Computed values

monoclinic ZrNbTi$_{2}$Si$_{4}$ (space group Pm) by r2SCAN -> average Nb-site bond length (7 nearest neighbors) 2.651 angstrom